First-principles data

compound; space group; system; method; result
Hf2ZrC3; P-3m1; Nb substituting for Zr, 25% Nb; HSE06; average DOS within approximately ±0.4 eV of the Fermi level 0.136 states/eV per atom
AuCu; Pmma, no. 51; gallium atom occupying a gold lattice site (GaAu), site fraction 1/16; r2SCAN; substitutional energy -0.15 eV